{"formula": "MgMnTe4", "sg": "P2_1/c", "xc": "DFT-PBEsol", "average DOS within approximately ±0.4 eV of the Fermi level [states/eV per atom]": 0.476, "spin polarisation of the electronic states near the Fermi level [%]": -52.36, "largest local spin magnetic moment μ_spin [μB]": 1.304}